Calculations on CaMgO4 (P2_1/c, no. 14) with DFT-PBEsol yield a direction-averaged hole mass m_h (harmonic mean) of 1.951 m_0, a Hill-averaged shear modulus G_H of 42.29 GPa, a Hill Young's modulus E_H of 112.8 GPa, an isotropic Poisson ratio (VRH) of 0.333, an aggregate compressional wave velocity V_P of 7.247 km/s and a polycrystalline transverse sound velocity of 3.623 km/s.
Calculations on a (0 0 1)-oriented pyrite-type NiP2 surface (5.4-Å-thick slab) with DFT-r2SCAN yield a conduction band minimum below the vacuum level of 4.79 eV.
With PW91, we obtain for gallium replacing aluminum (Ga(Al)) in Heusler VMn2Al (Fm-3m, no. 225) (12.5% Ga substitution) (remark: doubtful) a N(E) within ~0.4 eV of E_F of 0.725 states/eV per atom, a total spin moment m_s of the cell of 15.68 μB and a highest spin moment of any atom of 1.292 μB.
With DFT-PBEsol, we obtain for a neutral phosphorus-on-gallium antisite (P(Ga)) (next to 2 As and 2 P) in ordered GaP0.5As0.5 (F-43m, no. 216) (32-atom supercell, referenced to the pure elements) a formation energy of 2.42 eV.
Calculations on germanium replacing indium (Ge(In)) in In2AlP2Sb (I-4m2, no. 119) (1 of 10 replaced) with DFT-r2SCAN (remark: doubtful) yield a ΔE_sub of 1.30 eV.
With HSE06@PBE, we obtain for a sheet of ordered InTe0.5Se0.5 (R3m, no. 160) (1 layer thick) (remark: doubtful) a conduction band minimum below the vacuum level of 3.93 eV.
With DFT-PBE, we obtain for a neutral vacant selenium site (Va(Se)) (next to 2 Bi and 1 Sb) in a sheet of BiSbSe3 (20 atoms per supercell) a height difference Δz between the highest and lowest atoms of 6.931 Å, an average outward breathing displacement of the defect's nearest neighbours of -0.070 Å and a largest host-atom relaxation distance of 0.158 Å.
Calculations on a neutral vacant nitrogen site (Va(N)) (next to 6 Sc) in ordered Sc0.8Al0.2N (C2/m, no. 12) (30-atom supercell, referenced to the pure elements) with PET-OMat-S (machine-learned potential) yield a formation energy of 3.77 eV.
Calculations on wurtzite GaSb (P6_3mc, no. 186) with DFT-PBEsol yield an average volume per atom of 28.5 Å³ per atom.
With PET-MAD-S 1.6 (machine-learned potential), we obtain for a (11-20)-oriented ordered In0.8Al0.2As surface (R3m, no. 160) (8.5-Å-thick slab) a γ_surf of 0.59 J/m².
With DFT-PBEsol, we obtain for Pt2Ni (P-3m1, no. 164) a unit cell dimension a of 2.709 Å, a lattice constant c of 6.465 Å, a density of 18.14 g/cc, an average nearest-neighbor distance of 2.578 Å and a minimum interatomic distance of 2.578 Å.
With MACE-MPA-0 (machine-learned potential), we obtain for MoGeSi (Pnma, no. 62) a Hill-averaged shear modulus G_H of 120.1 GPa and a Hill Young's modulus E_H of 297.8 GPa.
Calculations on Sn3GeSi4C8 (R3m, no. 160) with PET-MAD-S 1.6 (machine-learned potential) yield a formation enthalpy of 0.29 eV per atom.
With r²SCAN+D4, we obtain for a neutral vacant nitrogen site (Va(N)) in zinc-blende GaN (F-43m, no. 216) (32 atoms per supercell) (remark: doubtful) a total spin moment m_s of the cell of 0.333 μB and a highest spin moment of any atom of 0.009 μB.
With MACE-MPA-0 (machine-learned potential), we obtain for a neutral vacant aluminum site (Va(Al)) in wurtzite AlN (biaxially strained by -0.5% in the (0001) plane, supercell of 36 atoms, nitrogen-rich) a formation energy of 5.45 eV.
With DFT-r2SCAN, we obtain for a neutral vacant palladium site (Va(Pd)) (12-fold site) in Pt3Pd2Ni3Si4 (Pm, no. 6) (24 atoms per supercell) a N(E) within ~0.4 eV of E_F of 0.225 states/eV per atom.
Calculations on ordered Ta0.5Nb0.5N (P-6m2, no. 187) with DFT (LDA) yield a formation enthalpy of -1.58 eV per atom.
Calculations on CeAgZnAs2 (P3m1, no. 156) with DFT-PBE yield an average volume per atom of 22.4 Å³ per atom.
Calculations on the (11-20) surface of HfC (P63mc) (9.5 Å film) with DFT-PBEsol yield a workfunction of 3.22 eV. Experiment gives HfC (Fm-3m) a work function of 3.47 eV (298 K).
With DFT-PBEsol, we obtain for a (11-20) film of NiAl (about 8 Å thick ({110} on the underlying cubic axes)) a workfunction of 4.14 eV.
Calculations on a (11-20)-oriented Al2GaP2As surface (P3m1, no. 156) (5.9-Å-thick slab) with DFT (LDA) (remark: doubtful: it includes the strain energy of another functional's geometry) yield a γ_surf of 1.05 J/m².
Calculations on a sheet of W2MoReSe8 with DFT-PBEsol yield a magnetic moment of 0.07 μB/atom.
Calculations on a (11-20)-oriented KGdOSe surface (R3m, no. 160) (3.8-Å-thick slab) with DFT-PBE yield a magnetic moment of 1.75 μB/atom.
Calculations on Sn2Ge2C (Cm, no. 8) with DFT-PBE (remark: doubtful) yield a N(E) within ~0.4 eV of E_F of 0.170 states/eV per atom.